DFT results

cubic SrVO3 [Pm-3m], -0.5% biaxial strain in the (111) plane by PBE => net moment 0.00 μB/atom